HfNi2Al5 [I4/mmm], -4.5% biaxial strain in the (001) plane by HSE06 => density of states within about 0.2 eV of the Fermi level 0.195 states/eV per atom
tetragonal Co1 Ni2 W1 [I4/mmm, #139] by HSE06 (remark: doubtful: the average over energy may be far from the value at the Fermi level itself, and can even change the other way) => density of states within about 0.2 eV of the Fermi level 0.453 states/eV per atom
hexagonal As2 Co1 Zr2 [P6_3/mmc, #194] by r2SCAN => density of states within about 0.2 eV of the Fermi level 0.260 states/eV per atom, shear modulus (Hill average) 75.89 GPa, Young's modulus (Hill average) 193.5 GPa, elastic constant C11 254.1 GPa, elastic constant C12 112.7 GPa, elastic constant C13 102.5 GPa
Pd2HfGe2 [I4/mmm], on the lattice of Co2HfGe2 by HSE06 => density of states within about 0.2 eV of the Fermi level 0.342 states/eV per atom
tetragonal Ge2 La1 Ru2 Sr1 [P4mm, #99], shear strain of +6.75% between the [100] and [001] directions by r2SCAN => density of states within about 0.2 eV of the Fermi level 0.679 states/eV per atom, energy relative to the unstrained cell 7.886 meV/atom, shear stress 1.608 GPa
cubic Ge1 Ta1 [Fm-3m, #225] by HSE06 => density of states within about 0.2 eV of the Fermi level 0.497 states/eV per atom, mean Fermi velocity 7.181 10⁵ m/s, shear modulus (Hill average) 75.23 GPa, Young's modulus (Hill average) 196.5 GPa, elastic constant C11 407.6 GPa, elastic constant C12 49.03 GPa
monoclinic Au1 Sr2 Zn1 [P2_1/m, #11], -1.5% biaxial strain parallel to (001) by r2SCAN => density of states within about 0.2 eV of the Fermi level 0.681 states/eV per atom, energy relative to the unstrained cell 1.935 meV/atom, mean in-plane stress, positive in tension -0.713 GPa
orthorhombic ordered W0.375Mo0.625 [Imm2, #44], cell parameters taken from Nb3Mo5 by r2SCAN => density of states within about 0.2 eV of the Fermi level 0.501 states/eV per atom
monoclinic Ba2 Sn1 Zn2 [C2/c, #15], cell parameters taken from Ba2Au2Sn by r²SCAN+rVV10 => density of states within about 0.2 eV of the Fermi level 0.654 states/eV per atom
orthorhombic Co6 Ta1 W1 [Pmm2, #25], +2% biaxial strain parallel to (001) by rev-vdW-DF2 => density of states within about 0.2 eV of the Fermi level 0.919 states/eV per atom, spin polarisation near the Fermi level -1.23 %, largest spin moment on one atom 0.681 μB
orthorhombic Co2 Ir6 Ni1 [Fmmm, #69], cell parameters taken from Co2Pt6Ni by PBEsol => density of states within about 0.2 eV of the Fermi level 1.201 states/eV per atom, spin polarisation near the Fermi level -3.58 %, largest spin moment on one atom 1.402 μB
tetragonal Cd1 Pd4 Sb3 Sr2 [P-4m2, #115] by r2SCAN (remark: doubtful) => density of states within about 0.2 eV of the Fermi level 0.392 states/eV per atom
CrCoF6 [R-3] by vdW-DF-cx => density of states within about 0.2 eV of the Fermi level 0.759 states/eV per atom, spin polarisation near the Fermi level -100 %, largest spin moment on one atom 2.880 μB
tetragonal Al2 Fe1 Ir2 Mn1 Sc2 [P-4m2, #115] by r²SCAN+rVV10 => density of states within about 0.2 eV of the Fermi level 0.672 states/eV per atom, spin polarisation near the Fermi level -35.83 %, largest spin moment on one atom 3.931 μB
orthorhombic C1 Nb3 Pb1 [Cmcm, #63] by MS1 => density of states within about 0.2 eV of the Fermi level 0.560 states/eV per atom
monoclinic Cu2 S3 Se3 V2 [Pm, #6], +1.5% uniaxial strain parallel to [001] by r²SCAN+D3(BJ) => density of states within about 0.2 eV of the Fermi level 0.543 states/eV per atom, energy relative to the unstrained cell 0.806 meV/atom, uniaxial stress, positive in tension 1.073 GPa
tetragonal As4 Be2 Pb1 Sn1 [I-4, #82], pressure: 3 GPa by PBEsol => density of states within about 0.2 eV of the Fermi level 0.031 states/eV per atom
tetragonal F2 O1 Ta1 [P4/mmm, #123] by AM05 => density of states within about 0.2 eV of the Fermi level 0.417 states/eV per atom, mean Fermi velocity 4.849 10⁵ m/s
Y4Pt3Ga [Pmm2], +2% biaxial strain in the (001) plane, other dimensions held by r2SCAN => density of states within about 0.2 eV of the Fermi level 0.649 states/eV per atom, energy relative to the unstrained cell 11.27 meV/atom, mean in-plane stress, positive in tension 3.809 GPa
trigonal Al3 Co4 Nb2 [P-3m1, #164] by vdW-DF-cx+SOC => density of states within about 0.2 eV of the Fermi level 0.807 states/eV per atom, largest spin moment on one atom 0.902 μB, largest orbital moment on one atom, in size 0.033 μB
trigonal Al2 Fe3 Si1 [P-3m1, #164], -1% biaxial strain parallel to (0001) by r²SCAN+SOC => density of states within about 0.2 eV of the Fermi level 0.736 states/eV per atom, largest spin moment on one atom 0.492 μB, largest orbital moment on one atom, in size 0.022 μB
Co3Pt2Cu [C2/m], -0.75% biaxial strain in the (001) plane by PBEsol => density of states within about 0.2 eV of the Fermi level 0.838 states/eV per atom, spin polarisation near the Fermi level -60.01 %, largest spin moment on one atom 1.790 μB, energy relative to the unstrained cell 1.715 meV/atom, mean in-plane stress, positive in tension -2.828 GPa
tetragonal Al1 Fe1 Sn1 [I4mm, #107] by PBEsol+SOC => density of states within about 0.2 eV of the Fermi level 0.227 states/eV per atom, largest spin moment on one atom 1.172 μB, largest orbital moment on one atom, in size 0.042 μB
trigonal S3 Se3 Sn2 Ta1 [P3m1, #156], cell parameters taken from TaPt2S3Se3 by vdW-DF3-opt1 => density of states within about 0.2 eV of the Fermi level 0.233 states/eV per atom
Ti3SSe3Te2 [P3m1], on the lattice of Hf3SSe3Te2 by rev-vdW-DF2 (remark: doubtful: the average over energy may be far from the value at the Fermi level itself, and can even change the other way) => density of states within about 0.2 eV of the Fermi level 0.487 states/eV per atom
rhombohedral Ni3 Pt1 Sr2 [R-3m, #166] by PBEsol => density of states within about 0.2 eV of the Fermi level 0.847 states/eV per atom, shear modulus (Hill average) 41.63 GPa, Young's modulus (Hill average) 109.8 GPa, elastic constant C11 153.6 GPa, elastic constant C12 70.79 GPa, elastic constant C13 73.06 GPa
hexagonal Fe1 Sb1 Zr1 [P6_3mc, #186] by r²SCAN+SOC => density of states within about 0.2 eV of the Fermi level 0.404 states/eV per atom, largest spin moment on one atom 1.808 μB, largest orbital moment on one atom, in size 0.043 μB
1T-Nb2CS2 [P-3m1, #164], pressure: 1.5 GPa by BEEF-vdW => density of states within about 0.2 eV of the Fermi level 0.303 states/eV per atom
tetragonal Mg5 Zr3 [I4/mmm, #139], -4.5% biaxial strain parallel to (001) by HSE06 => density of states within about 0.2 eV of the Fermi level 0.729 states/eV per atom, energy relative to the unstrained cell 32.38 meV/atom, mean in-plane stress, positive in tension -5.611 GPa
tetragonal Al4 Ni1 Pt1 Ru2 [P4mm, #99] by mBEEF => density of states within about 0.2 eV of the Fermi level 0.349 states/eV per atom
trigonal Hf1 Se4 Ta1 [P-3m1, #164] by v2-sregTM => density of states within about 0.2 eV of the Fermi level 0.407 states/eV per atom
VRh8 [I4/mmm] by r2SCAN => density of states within about 0.2 eV of the Fermi level 1.018 states/eV per atom